Computed values

We ran LAK on r2SCAN geometries on interstitial H (charge 0; as H on metal; nearest metals Zn at 1.8 Å, Ga at 2.2 Å, In at 2.5 Å, Ga at 3.2 Å and Ga at 3.4 Å) in In-Ga-Zn oxide (amorphous, 2:3:1 metal atomic ratio) (remark: not checked against measurements; a learned potential made the glass; the structure isn't a minimum in HSE06; this form is never the stable one in HSE06) and found that its standard deviation of the whole ESR pattern from In, Ga and H hyperfine splittings is 21.0 mT, its standard deviation of the whole ESR pattern from In, Ga and H hyperfine splittings (without the nucleus that adds most) is 15.2 mT and its participation ratio of the spin (as a share of a cell of about 170 atoms) is 0.024.
When zb-AlN:Zn,Hf with Zn on 16.7% and Hf on 16.7% of cation sites (cell and ions relaxed to zero stress, single Al32Zn8Hf8N48 SQS cell) is calculated with r2SCAN+rVV10, the volume per cation site is 22.67 Å³.
When the gas-phase dissociative electron attachment e⁻ + IrCp(CNMe) → IrCp⁻ + CNMe (CNMe: methyl isocyanide) is calculated with ωB97M-V//ωB97X-D3(BJ) (remark: not checked against measurements; a ground state's spin is unsure), the thermochemical threshold energy at 0 K is 1.70 eV.
We ran rev-vdW-DF2//r2SCAN+rVV10 on the reaction C5H5* → C5H4* + H* (ligand's decomposition on a metal; following CpH → C5H5* + H) on bare Ru(0001) (1.01 nm² cell) and found that its activation barrier is 0.89 eV and its reverse barrier is 0.55 eV.